Compound; Symmetry; Method; Remark; Result; measured
YNiO3; P21/c, no. 14; r²SCANh; -; "largest atomic magnetic moment 1.54 Bohr magnetons; saturation magnetization 0.22 T; energy by which FM order is favored over the best competing order 8 meV per magnetic atom"; ordered moment 1.4 μB (monoclinic perovskite, for Ni, Ni2+ site of charge-disproportionated structure)
Co3SnSi; P4/nmm, no. 129; r2SCAN meta-GGA; the magnetic order is undecided; "largest atomic magnetic moment 2.02 Bohr magnetons; saturation magnetization 0.72 T; modulus of the electron spin polarization P(EF) 42 %; energy by which FM order is favored over the best competing order 4 meV per magnetic atom"; -
RhVOF4; P-1; r²SCAN+U; the magnetic order is undecided; "largest atomic magnetic moment 1.54 Bohr magnetons; saturation magnetization 0.28 T; energy by which FM order is favored over the best competing order 0.0 meV per magnetic atom"; -
Fe2GeO5; Ima2; HSE06 hybrid DFT; -; "largest atomic magnetic moment 3.72 Bohr magnetons; saturation magnetization 0.00 T; energy by which FM order is favored over the best competing order -258 meV per magnetic atom"; -
BaWC2; P1, no. 1; r²SCAN+rVV10; the magnetic order is undecided; "largest atomic magnetic moment 0.13 Bohr magnetons; saturation magnetization 0.00 T; modulus of the electron spin polarization P(EF) 13 %"; -
ZnNbF6; Pmn21, no. 31; r2SCAN meta-GGA; the magnetic order is undecided; "largest atomic magnetic moment 0.53 Bohr magnetons; saturation magnetization 0.12 T; energy by which FM order is favored over the best competing order 0.0 meV per magnetic atom"; -
Mn2NiCu; I4/mmm, no. 139; r2SCAN meta-GGA; -; "largest atomic magnetic moment 3.63 Bohr magnetons; saturation magnetization 0.00 T; modulus of the electron spin polarization P(EF) 0.00 %; energy by which FM order is favored over the best competing order -14 meV per magnetic atom"; -
NbFe6Al5; P2/m; r2SCAN meta-GGA; -; "largest atomic magnetic moment 2.24 Bohr magnetons; saturation magnetization 0.00 T; modulus of the electron spin polarization P(EF) 0.00 %; energy by which FM order is favored over the best competing order -22 meV per magnetic atom"; -